| compound | space group | case | method | remark | result |
|---|---|---|---|---|---|
| ordered LaPtSi0.5Ge1.5 | Amm2 | under uniaxial strain of +3% in the [001] direction | GGA-PBEsol | doubtful | E(ε) − E(0) 5.913 meV per atom |
| molybdenum disulfide | P-6m2 | +3% (0001) biaxial strain | rev-vdW-DF2 | - | E(ε) − E(0) 25.82 meV per atom; direction-averaged in-plane stress σ_ip (positive for tension) 7.137 GPa |
| CaGa4O7 | C2/c | shear strain of +4.5% between the [100] and [010] directions | PET-OMat-S+D3(BJ) (machine-learned potential) | - | E(ε) − E(0) 1.786 meV per atom; shear stress σ_s 0.912 GPa |
| YTeF | P6_3/mmc | under uniaxial strain of +3.6% in the [11-20] direction | r²SCAN | - | E(ε) − E(0) 6.961 meV per atom; uniaxial stress (tension positive) 2.532 GPa |
| In2Ga4AlSb7 | R3m | +4.5% (11-20) biaxial strain | GGA-PBEsol | - | E(ε) − E(0) 34.06 meV per atom; direction-averaged in-plane stress σ_ip (positive for tension) 3.819 GPa |
| BaSrRhH5 | Imm2 | +1.2% uniaxial strain along [100] | vdW-DF-cx | - | E(ε) − E(0) 0.343 meV per atom; uniaxial stress (tension positive) 0.611 GPa |
| dihafnium sulfide | P6_3/mmc | under uniaxial strain of -2.4% in the [1-100] direction | GGA-PBEsol | - | E(ε) − E(0) 5.843 meV per atom; uniaxial stress (tension positive) -3.885 GPa |
| Mg2Cd4Se2S3Te | Cm | shear strain of +3.6% between the [100] and [010] directions | SevenNet-l3i5+D3(BJ) (machine-learned potential) | - | E(ε) − E(0) 1.710 meV per atom; shear stress σ_s 0.561 GPa |
| tetragonal perovskite strontium hafnate | - | under uniaxial strain of -0.75% in the [110] direction | DFT-LDA | - | E(ε) − E(0) 0.695 meV per atom; uniaxial stress (tension positive) -2.235 GPa |
| sodium chromate | R-3 | +0.5% (0001) biaxial strain | GGA-PBEsol | - | E(ε) − E(0) 0.148 meV per atom; direction-averaged in-plane stress σ_ip (positive for tension) 0.314 GPa |
| silver | Im-3m | under uniaxial strain of +3.6% in the [001] direction | OFR2 | doubtful | E(ε) − E(0) -5.379 meV per atom |
| Ca4ZnO5 | I4 | +0.5% biaxial strain in the (001) plane | rigid-ion Morse (force field) | - | E(ε) − E(0) 0.576 meV per atom; direction-averaged in-plane stress σ_ip (positive for tension) 1.426 GPa |